Calculated properties

According to r²SCAN+SOC, Ru substituting for Al in Al (I4/mmm) (6.25% Ru) has a density of states within about 0.4 eV of the Fermi level of 0.421 states/eV per atom.
According to r²SCAN, CrMnIrSi (F$\bar{4}$3m) has a density of states within about 0.4 eV of the Fermi level of 0.396 states/eV per atom, a spin polarisation near the Fermi level of 38.33 % and a largest spin moment on one atom of 3.960 μB.
According to optB86b-vdW, Mo$_{2}$NiAl$_{9}$ (P1) has a density of states within about 0.4 eV of the Fermi level of 0.467 states/eV per atom.
At the rVV10 level, $\mathrm{V_{S}}^{0}$ (6-fold site) in Mn$_{2}$Ga$_{2}$S$_{5}$ (P$\bar{3}$m1) (36-site supercell) (remark: not the ground state; doubtful: the moment doesn't fit the electron count, so bands are partly filled on this k-mesh) shows a density of states within about 0.4 eV of the Fermi level of 0.302 states/eV per atom, a spin polarisation near the Fermi level of -20.61 %, a net spin moment of the cell of 36.28 μB and a largest spin moment on one atom of 4.146 μB.
At the r²SCAN+rVV10 level, Ru$_{2}$RhCoAl$_{4}$ (R$\bar{3}$m) shows a density of states within about 0.4 eV of the Fermi level of 0.409 states/eV per atom.
According to HSE, $\mathrm{Zn_{i}}^{0}$ in LaAg$_{4}$Zn$_{8}$ (C2/m) (26-site supercell) has a density of states within about 0.4 eV of the Fermi level of 0.308 states/eV per atom.
At the vdW-DF-cx level, $\mathrm{Li_{i}}^{0}$ in In$_{3}$Al$_{2}$N$_{3}$As$_{2}$ (Cm) (30-site supercell) shows a density of states within about 0.4 eV of the Fermi level of 0.111 states/eV per atom.
At the HSE level, $\mathrm{N_{O}}$ (site 1 of 2) in Ba$_{2}$Ir$_{3}$O$_{9}$ (I23) (sublattice concentration 1/18) shows a density of states within about 0.4 eV of the Fermi level of 0.235 states/eV per atom.
According to BEEF-vdW, $\mathrm{Ga_{Ir}}$ in tetragonal VIr (doped with 25% gallium) has a density of states within about 0.4 eV of the Fermi level of 0.956 states/eV per atom.
According to GGA-PBEsol, $\mathrm{Ta_{i}}^{0}$ in VTaCSi (P$\bar{3}$m1) (32-site supercell) has a density of states within about 0.4 eV of the Fermi level of 0.482 states/eV per atom.
At the GGA-PBEsol level, $\mathrm{V_{Au}}^{0}$ (site 3 of 4) in Au$_{4}$InSi (P$\bar{1}$) (36-site supercell) shows a density of states within about 0.4 eV of the Fermi level of 0.321 states/eV per atom.
At the r²SCAN level, Zr2VFe3 (P63/mmc) (remark: doubtful) shows a density of states within about 0.4 eV of the Fermi level of 0.815 states/eV per atom, a spin polarisation near the Fermi level of 14.80 % and a largest spin moment on one atom of 2.443 μB.
At the WC level, CaMgLaAg (P4mm) shows a density of states within about 0.4 eV of the Fermi level of 0.874 states/eV per atom.
At the r²SCAN level, Cd substituting for Li in Li2BaMg2Si2 (R-3m) (1 in 14) shows a density of states within about 0.4 eV of the Fermi level of 0.137 states/eV per atom.
According to GGA-PBEsol, $\mathrm{La_{Ba}}$ (5-fold site) in Ba$_{4}$Au$_{3}$ (P$\bar{1}$) (sublattice concentration 1/20) has a density of states within about 0.4 eV of the Fermi level of 0.707 states/eV per atom.
At the SOGGA level, FeCuSb$_{2}$Te$_{2}$ (Pmc2$_{1}$) (remark: not the ground state) shows a density of states within about 0.4 eV of the Fermi level of 0.641 states/eV per atom, a spin polarisation near the Fermi level of -57.35 % and a largest spin moment on one atom of 2.351 μB.
According to HSE, $\mathrm{Al_{Ge}}$ in Ru$_{4}$Zn$_{2}$GaGe (P4/mmm) (sublattice concentration 1/4) has a density of states within about 0.4 eV of the Fermi level of 0.854 states/eV per atom.
At the r²SCAN+SOC level, W substituting for Zr (site 2 of 2) in ScZr3Rh12 (P4/mmm) (1 in 6) shows a density of states within about 0.4 eV of the Fermi level of 0.809 states/eV per atom.
According to HSE, $\mathrm{Ni_{Si}}^{0}$ (next to 3 Si and 4 Ti) in TiNiSi$_{4}$ (C2/m) (36-site supercell) has a density of states within about 0.4 eV of the Fermi level of 0.285 states/eV per atom.
At the r²SCAN level, In substituting for Ge in Ru4GeSi3 (P4/mmm) (1 in 4) shows a density of states within about 0.4 eV of the Fermi level of 0.192 states/eV per atom.
At the WC level, $\mathrm{Pb_{Mg}}$ in CaMg$_{2}$Ir (Cmcm) (sublattice concentration 1/16) shows a density of states within about 0.4 eV of the Fermi level of 0.472 states/eV per atom.
At the GGA-PBEsol level, $\mathrm{P_{O}}$ in corundum-type vanadium trioxide (sublattice concentration 1/24) shows a density of states within about 0.4 eV of the Fermi level of 0.579 states/eV per atom, a spin polarisation near the Fermi level of 26.28 %, a net spin moment of the cell of 16.36 μB and a largest spin moment on one atom of 0.990 μB.
At the r²SCAN level, $\mathrm{V_{Rh}}^{0}$ in Mg$_{3}$RhAg (Cmcm) (30-site supercell) shows a density of states within about 0.4 eV of the Fermi level of 0.364 states/eV per atom.
At the BEEF-vdW level, $\mathrm{Sr_{i}}^{0}$ in SrCu$_{12}$ (C2/m) (26-site supercell) shows a density of states within about 0.4 eV of the Fermi level of 0.333 states/eV per atom.
At the HSE level, $\mathrm{Al_{B}}$ in Sc$_{2}$Rh$_{5}$B$_{2}$Si (P4/mbm) (sublattice concentration 1/8) shows a density of states within about 0.4 eV of the Fermi level of 0.180 states/eV per atom.
At the GGA-PBEsol level, Hf$_{5}$Ga$_{2}$C$_{3}$ (P$\bar{1}$) shows a density of states within about 0.4 eV of the Fermi level of 0.276 states/eV per atom.
At the r²SCAN level, RhPtPdSn (Pmmm) shows a density of states within about 0.4 eV of the Fermi level of 0.747 states/eV per atom.
According to GGA-PBEsol, Sn substituting for Ge (6-fold site) in ZrRh6Ge4 (P-6m2) (12.5% Sn) has a density of states within about 0.4 eV of the Fermi level of 0.475 states/eV per atom.
According to GGA-PBEsol, Pt8Au (I4/mmm) has a density of states within about 0.4 eV of the Fermi level of 1.463 states/eV per atom.
At the rev-vdW-DF2 level, LaScGa2 (Fm-3m) shows a density of states within about 0.4 eV of the Fermi level of 0.578 states/eV per atom.
At the r²SCAN level, a neutral Ag interstitial in ZrAgAl (P31m) (27-atom cell) shows a density of states within about 0.4 eV of the Fermi level of 0.536 states/eV per atom.
At the GGA-PBEsol level, a neutral Ta vacancy in TaFeAs (Pnma) (24-atom cell) shows a density of states within about 0.4 eV of the Fermi level of 0.730 states/eV per atom.